DFT (r2SCAN) predicts that ScInZnSe3 (Cmcm) (+1% biaxial strain in the (010) plane) has a distance from Se to its farthest first-shell neighbor of 2.802 Å and a relative change in the (010) interplanar spacing of -0.806 %.